First-principles data

With DFT-PBEsol, we obtain for Au1 Cu1 Mn2 N1 [P4/mmm] a V/N of 12 A^3/atom. Calculations on SrBi2SnO6 [R3] (-1.6% biaxial strain in the (10-10) plane) with DFT-r2SCAN (remark: doubtful) yield a hole effective mass (harmonic mean over directions) of 4.790 m_0. With vdW-DF-C09, we obtain for Cd1 Ga1 Ir1 Ni1 [F-43m] a DOS near E_F (about ±0.2 eV) of 0.509 states/eV per atom, an average band velocity magnitude at E_F of 4.976 10⁵ m/s, a C11 of 173.0 GPa, a C12 of 185.7 GPa and a C44 of 57.35 GPa. Calculations on Ni5 Ti1 [Cmmm] (-1.5% biaxial strain parallel to (001)) with DFT-PBEsol yield a DOS near E_F (about ±0.2 eV) of 0.992 states/eV per atom, a strain energy E_s of 4.217 meV/atom and an average in-plane stress (tensile positive) of -4.311 GPa. With PET-OMAD-S (machine-learned potential), we obtain for La1 Pt2 Sn2 [P4/nmm] a V/N of 22 A^3/atom. With DFT-HSE06, we obtain for Rb2SeI6 [Fm-3m] a compression modulus of 9 GPa. Calculations on Ag2 Si2 Sr1 [I4/mmm] (-1% biaxial strain parallel to (001)) with PET-OMAD-S (machine-learned potential) yield a strain energy E_s of 1.296 meV/atom and an average in-plane stress (tensile positive) of -1.088 GPa. Calculations on Fe1 Ir4 [R-3m] with DFT-r2SCAN (remark: doubtful: two programs disagree under PBEsol) yield a DOS near E_F (about ±0.2 eV) of 0.911 states/eV per atom and a highest spin magnetic moment among all atomic sites of 3.035 μB. Calculations on ordered Mg3PdAl0.5Ga0.5 [Pmm2] (uniaxial [010] strain of +0.5%) with DFT-HSE06 (remark: doubtful) yield a strain energy E_s of 0.079 meV/atom. With PET-OMat-S (machine-learned potential), we obtain for As2 B2 Ga1 Sb1 [Imm2] (+0.5% biaxial strain parallel to (100)) a V/N of 18 A^3/atom. Calculations on C2 Mg1 N2 Se2 [P21/c] with DFT-r2SCAN yield a hole effective mass (harmonic mean over directions) of 1.372 m_0. With DFT-PBEsol, we obtain for Cd1 Mn1 Se2 [R3m] (remark: not the ground state) a wavenumber of the lowest-lying optical phonon at the Brillouin zone centre (negative if imaginary) of 38.39 cm⁻¹.